compound; symmetry; theory; mean AM spin splitting at the HSE06 level [eV]
chromium diiodide; Cmc21, orthorhombic; a test of r2SCAN+rVV10's magnetic order (no splitting calculated); 0.000